First-principles data

Zn<sub>3</sub>CdSeS<sub>2</sub>Te (#8) / r²SCAN+D3(BJ)-ATM / enthalpy of mixing ΔH<sub>mix</sub> from the Cm end members Zn<sub>4</sub>SeS<sub>2</sub>Te and Cd<sub>4</sub>SeS<sub>2</sub>Te -15.97 meV/atom